At the DD-PBE0 on HSE06 geometries level, the Zr_Hf–F_O pair in monoclinic HfO2 (charge 0, spin 1/2, on the O site with 3 Hf at a mean 2.08 Å, about C1 symmetry, nucleus: Hf with 7 O at 2.06 to 2.24 Å, 3.36 Å from the atom with the most spin) shows a Voronoi spin population of the atom of 0.062 electrons.
At the r2SCAN on HSE06 geometries level, the O_C–Al_Si pair in 4H-SiC (4H polytype, charge 0, spin 1/2, on the hexagonal site of C and the quasi-cubic site of Si, about C1 symmetry, nucleus: Si with 4 C at 1.87 to 1.89 Å, 2.9 Å from the atom with the most spin, the 2nd highest in isotropic coupling's size of 3 such) shows a Voronoi spin population of the atom of 0.026 electrons.